DFT results

Compound & Case & Functional & Remark & Surface stress along the cell's 7.19 Å edge (positive if tensile) [N/m] & Surface stress perpendicular to the cell's 7.19 Å edge (positive if tensile) [N/m] & Magnitude of the shear surface stress along the cell's 7.19 Å edge [N/m] \\
\hline
a free-standing (101) film of 5 cation layers cut from tetragonal (P42/nmc) ZrO2 & indexed on a 3.6 × 3.6 × 5.2 Å cell, with 1 × (3 O replaced by 2 N) on each face per 45 Å² cell & r²SCAN+rVV10 & not checked against measurements; it may have no barrier to the lower form; only metastable & 5.25 & 2.95 & 0.52 \\